Calculated properties

According to PBEsol, Ta_3 on clean Ge(100)-p(2×2) with buckled dimers (lowest-energy configuration found, surface reaction allowed) (remark: the same calculation in r2SCAN+rVV10 missed its lab check; may include a change of the surface itself; an atom lies within the surface; it reacts with the surface, and a lower structure may well be missing) has a binding energy per atom against isolated adatoms (positive if bound) of 0.80 eV, an energy per atom relative to the bulk metal of 0.82 eV and a binding energy per atom against free atoms (positive if bound) of 8.11 eV.
At the RPBE level, Ag_5 on clean ZrN(100) (putative global minimum, unreacted with the surface) (remark: the same calculation in r2SCAN+rVV10 missed its lab check; a larger cell may hold a lower, longer shape) shows a binding energy per atom against isolated adatoms (positive if bound) of 0.13 eV, an energy to detach one atom as an isolated adatom of 0.19 eV, an energy per atom relative to the bulk metal of 0.42 eV, a binding energy per atom against free atoms (positive if bound) of 1.60 eV and an energy to split into adsorbed clusters of 3 and 2 atoms of 0.67 eV.
At the PBEsol level, Ir4 cluster on Ta(110) (putative global minimum, unreacted with the surface) (remark: the same calculation in r2SCAN+rVV10 missed its lab check) shows a binding energy per atom against isolated adatoms (positive if bound) of -0.06 eV, an energy to detach one atom as an isolated adatom of 0.04 eV, an energy per atom relative to the bulk metal of -0.51 eV, a binding energy per atom against free atoms (positive if bound) of 8.89 eV and an energy to split into adsorbed clusters of 2 and 2 atoms of 0.33 eV.
At the rev-vdW-DF2 level, a supported Ir_5 cluster on a single layer of MoSe$_{2}$ (putative global minimum, unreacted with the surface) (remark: the same calculation in r2SCAN+rVV10 missed its lab check; rests on an intact structure that is metastable against reacting with the surface) shows a binding energy per atom against isolated adatoms (positive if bound) of 1.63 eV, an energy to detach one atom as an isolated adatom of 2.77 eV and an energy to split into adsorbed clusters of 3 and 2 atoms of 4.13 eV.
According to r²SCAN+rVV10, tantalum cluster (n = 4) on a bare TaN(100) substrate in the distorted cubic phase (putative global minimum, unreacted with the surface) (remark: this method missed its lab check; rests on an intact structure that is metastable against reacting with the surface; the slab's magnetism may be an artefact; a soft, vacancy-free slab, unlike the real crystal) has a binding energy per atom against isolated adatoms (positive if bound) of 1.69 eV, an energy per atom relative to the bulk metal of 1.52 eV, a binding energy per atom against free atoms (positive if bound) of 6.79 eV and an energy to split into adsorbed clusters of 2 and 2 atoms of 3.10 eV.
At the r²SCAN+rVV10 level, Al_2 on Si(111):CH$_{3}$, one CH$_{3}$ per outermost Si atom (putative global minimum, unreacted with the surface) (remark: this method missed its lab check) shows a binding energy per atom against isolated adatoms (positive if bound) of 0.79 eV, an energy to detach one atom as an isolated adatom of 1.58 eV, an energy per atom relative to the bulk metal of 2.72 eV and a binding energy per atom against free atoms (positive if bound) of 1.02 eV.
At the r²SCAN+rVV10 level, a 5-atom molybdenum cluster supported on fluorinated α-Al$_{2}$O$_{3}$(0001) at a bridging fluorine coverage of 15.3 nm⁻² (putative global minimum, unreacted with the surface) (remark: this method missed its lab check; rests on an intact structure that is metastable against reacting with the surface) shows a binding energy per atom against isolated adatoms (positive if bound) of 2.19 eV, an energy to detach one atom as an isolated adatom of 3.51 eV, an energy per atom relative to the bulk metal of 3.65 eV, a binding energy per atom against free atoms (positive if bound) of 2.34 eV and an energy to split into adsorbed clusters of 3 and 2 atoms of 4.31 eV.
According to rev-vdW-DF2, a 4-atom Rh cluster on α-cristobalite SiO2(101) with 2.4 OSiMe3 and 2.4 OH per nm² (lowest form found, unreacted with the surface) (remark: the same calculation in r2SCAN+rVV10 missed its lab check; an atom lies within the surface; may include a change of the surface itself; rests on an intact structure that is metastable against reacting with the surface) has a binding energy per atom against isolated adatoms (positive if bound) of 1.37 eV and an energy to detach one atom as an isolated adatom of 2.54 eV.